Simulation summary

compound  symmetry  method  E_f [eV/atom]
TaReO₆  P2₁/m  r2SCAN+rVV10  -2.25
cubic antiperovskite Ca₃BiN  -  r2SCAN+rVV10  -1.25
Ti₃SiN  Cmcm  LDA  -1.40
VSe2I2  C2/m  r²SCAN  -0.51